Calculated properties

Calculations on an Al dopant on a Ge site in a sheet of germanium diselenide (GeSe₂) (25% Al doping) with r²SCAN yield a work function Φ of 5.50 eV.

With revPBE, we obtain for the (101̄0) face of cobalt aluminide (CoAl) in R3̄m, #166 (3.9 Å thin film) (remark: doubtful: it includes the strain energy of another functional's geometry) a surface formation energy of 1.77 J m-2.

Calculations on the (112̄0) face of GaIn₃As₄ in R3m, #160 (10.8 Å thin film) with HSE06+D3(BJ)-ATM yield a conduction band minimum below the vacuum level of 4.05 eV.

With PBE, we obtain for a neutral Sr monovacancy in SrAl₄ in I4/mmm, #139 (25-atom simulation cell) a D(E) averaged from about 0.4 eV below to about 0.4 eV above E_F of 0.285 states/eV per atom.